formula	method	FP formation energy [eV]	relaxation volume of the defect pair [Å3]
knock-on displacement of Sn in GaAs at a strain of −1.1%	DFT (PBEsol)	5.16	-3.85